First-principles data

cubic BN, H_i–H_i complex, charge +1, spin 1/2, about C3v symmetry, nucleus: B with 4 N at 1.51 to 1.61 Å and 1 H at 1.57 Å, 1.57 Å from the atom with the most spin, mean of 3 alike; HSE06 (remark: this charge is never the stable one; in a test radical the isotropic part was over 25% off the all-electron value); ¹¹B Fermi contact term A_iso: 29.0 MHz; dipolar hyperfine coupling T of ¹¹B (A∥ = a_iso + 2T): 1.30 MHz